First-principles data

formula	space group	theory	result
1T-chromium diselenide	-	r2SCAN+rVV10	distance between the nearest chromium and selenium atoms 2.49 Å
Sn2PdIrSr	P4/nmm, tetragonal	r2SCAN	DOS at the Fermi level (SOC included) 0.51 per eV per atom
Ga6Pt7Sc4	Im-3m, cubic	r2SCAN	L* (CIELAB colour) 76; CIE a* 4; colour coordinate b* 3; chroma in the CIE L*a*b* colour space 5
AgGa(SO4)2	C2/m	HSE06	computed direct gap E_g^dir 5.16 eV; computed energy gap including spin-orbit interaction 4.92 eV
Ti3AlO	Pm-3m	r2SCAN	Ti 3d electron count per atom (filled states) 2.9; band center ε_3d − E_F of occupied Ti states -1.81 eV; Al 3p electron count per atom (filled states) 2.6; band center ε_3p − E_F of occupied Al states -2.72 eV; O 2p electron count per atom (filled states) 4.9; band center ε_2p − E_F of occupied O states -7.88 eV
AuNi4Sc	F-43m, cubic	r2SCAN	wavelength at the reflectance minimum 410 nm; reflectance at the dip 42 %
Au4Sr2GeSb3	P-4m2, tetragonal	r2SCAN+rVV10	interband contribution to ε_2 at 0.5 eV 70; interband contribution to ε_2 at 0.75 eV 28; interband contribution to ε_2 at 1 eV 16; interband contribution to ε_2 at 1.25 eV 14; interband contribution to ε_2 at 1.5 eV 15; interband contribution to ε_2 at 2 eV 16
BeFe2W	Fm-3m, cubic	r2SCAN	Bader partial charge averaged over W sites -0.04 e; Bader partial charge averaged over Fe sites -0.61 e; Bader partial charge averaged over Be sites 1.26 e